DFT results

We ran PBE on a neutral vacancy on the Mn sublattice in Heusler AlAu2Mn (cell size N_atoms = 32) and found that its average outward relaxation of the first-neighbor shell around the defect is -0.118 Å and its maximum host-atom displacement is 0.118 Å.
We ran PBE on an orthorhombic Ni2GeSi(100) slab (Pmn21) (3.4-Å-thick slab) and found that its work function φ is 4.61 eV.
We ran vdW-DF-cx on a 2D sheet of rhombohedral scandium(III) telluride (R-3m) (2-layer) and found that its directional harmonic mean hole mass ⟨1/m_h*⟩⁻¹ is 0.163 m0.
We ran PBEsol on the (100) surface of TaNbP2 (Imm2) (9.9 Å film) and found that its work function φ is 4.66 eV.
When SrH2 (Fm-3m) is calculated with HSE06, the theoretical largest E_g near the Fermi energy is 1.733 eV and the theoretical energy gap between occupied and unoccupied states is 1.733 eV.
When a 2D sheet of monoclinic arsenic(III) sulfide (P21/c) (2-layer) is calculated with PBE+D3(BJ), the theoretical band gap E_g is 1.73 eV. In experiments on bulk As2S3 (monoclinic, P21/c), the band gap is 2.5 eV.
When the (10-10) surface of wurtzite CdSe (P63mc) (15.2 Å film) is calculated with PBEsol (remark: doubtful: it includes the strain energy of another functional's geometry), the surface energy γ is 0.31 J/m^2.
We ran PET-OMat-S (machine-learned potential) on the (11-20) surface of Na3I2Br (P-6m2) (8.6 Å film) and found that its surface energy γ is 0.14 J/m^2.
When a neutral interstitial H atom in rhombohedral ZrHfCN (R3m) (cell size N_atoms = 28) is calculated with LDA, the electronic DOS in a window of about ±0.4 eV centered on the Fermi energy is 0.229 states/eV per atom.
When a chalcopyrite SnMgAs2(110) slab (4.3-Å-thick slab) is calculated with HSE06@PBE, the theoretical band gap E_g is 1.94 eV.
We ran PBEsol on a tetragonal ZrHfSr2O6(100) slab (I4/m) (5.7-Å-thick slab) and found that its mean distance to the closest neighbouring atom is 2.080 Å, its vertical distance between the film's topmost and bottommost nuclei is 4.710 Å and its separation of the closest pair of atoms is 1.912 Å.
We ran PBE on NbW2Si6 (C2/m) and found that its enthalpy of formation is -0.38 eV/atom.